r²SCAN gives Ru3GdNaSi2As [P4/nmm] a bulk modulus of 101 GPa.

derived from HSE06, and from the study of self-trapping (r²SCAN, with the carrier's self-interaction removed), with any spin-orbit correction gives HfGeO4 [P1] a calculated band gap, with any spin-orbit shift, less the depth of the self-trapped electron's level of 2.50 eV.

r²SCAN predicts that Ni2CaAs2 (105) [I4/mmm] (non-spin-polarized) has a surface energy of 0.75 J/m².

r²SCAN predicts that Sc2LaO4 [Cmcm] has a bulk modulus of 171 GPa.

r²SCAN gives WCo3N4 [I-42m] a formation energy of -0.11 eV per atom.

r²SCAN gives Rh [Fm-3m] a net magnetic moment of 0.00 μB per atom.

r²SCAN gives RbSm3Hf4Sb2Te2O24 [P-3] a bulk modulus of 92 GPa.

r²SCAN+rVV10 predicts that U2V2O17Se2 [P-1] has a shear modulus of 14 GPa and a Young's modulus of 35 GPa.